Calculated properties

GGA-PBEsol gives Ni3Fe3Mn (R3m) (remark: doubtful) a density of states within about 0.2 eV of the Fermi level of 1.360 states/eV per atom, a spin polarisation near the Fermi level of -30.57 % and a largest spin moment on one atom of 2.102 μB.
rev-vdW-DF2 gives Nb2CSb MAX phase (P63/mmc) a density of states within about 0.2 eV of the Fermi level of 0.568 states/eV per atom.
r²SCAN+SOC gives Pd2CuSn4 (R-3m) a density of states within about 0.2 eV of the Fermi level of 0.350 states/eV per atom.
GGA-PBEsol predicts that Fe2ThSi2 (I4/mmm) (-3.6% [100] uniaxial strain) has a density of states within about 0.2 eV of the Fermi level of 0.652 states/eV per atom, an energy relative to the unstrained cell of 11.59 meV/atom and a uniaxial stress, positive in tension of -6.704 GPa.